Simulation summary

crystal, system, method, remark, A_iso(¹¹⁵In) [MHz], smallest-magnitude principal value of the ¹¹⁵In hyperfine tensor [MHz], A_mid(¹¹⁵In) (hyperfine principal value of intermediate magnitude) [MHz], principal ¹¹⁵In hyperfine coupling constant of greatest magnitude [MHz]
low-density a-InGaZnO₄ (ρ = 5.53 g/cm³), "In atom (neighbours O at 2.13, 2.13, 2.17, 2.19, 2.24 and 2.25 Å; nearest metal Ga at 3.10 Å; 5.23 Å from the defect) at an O vacancy (charge +1; the missing O was bonded to 1 In, 1 Ga and 1 Zn; nearest metals In at 2.3 Å, Zn at 2.3 Å, Ga at 2.6 Å, Zn at 3.2 Å and Zn at 3.4 Å)", HSE06 on r²SCAN geometries, not checked against measurements; a learned potential made the glass; it may ionize in a larger cell; this method's Ga and In couplings were 30 to 70% too small in two measured radicals; the isotropic part lacks core polarization, 96.1, 95.4, 95.8, 97.2